Crystal  Space group  Functional  Calculated bandgap difference (lowest direct − fundamental, DD-RSH-CAM) [eV]
InGa2AlO6  C2/c  DD-RSH-CAM with spin-orbit coupling  0.04
Ac4O5S  P-3m1  DD-RSH-CAM with spin-orbit coupling  0.00
Ag2BaS4Si  I-42m  DD-RSH-CAM with spin-orbit coupling  0.46
BaMg2Sb2  P-3m1  DD-RSH-CAM with spin-orbit coupling  0.80
Be4Mg3Te7  P21  DD-RSH-CAM with spin-orbit coupling  0.20
cubic double perovskite AlO6Sr2Ta  -  DD-RSH-CAM with spin-orbit coupling  0.00
AlCu3O6Sc2  P63/mcm  DD-RSH-CAM with spin-orbit coupling  0.00
Ag2AlInO4  P-3m1  DD-RSH-CAM with spin-orbit coupling  0.98
Al4AsSb3  P-43m  DD-RSH-CAM with spin-orbit coupling  0.16
S5TeW3  P321  DD-RSH-CAM with spin-orbit coupling  0.00
CsKAgSeCl  Cmc21  DD-RSH-CAM with spin-orbit coupling  0.00
Rb3Sr2NbO6  C2/m  DD-RSH-CAM with spin-orbit coupling  0.05
LiNa3O2  Ibam  DD-RSH-CAM  0.00
zavaritskite (BiOF)  P4/nmm  DD-RSH-CAM with spin-orbit coupling  0.00
Ca2MgTe3  P63/mmc  DD-RSH-CAM with spin-orbit coupling  0.61
In2S3SeTl2  C2/c  DD-RSH-CAM with spin-orbit coupling  0.00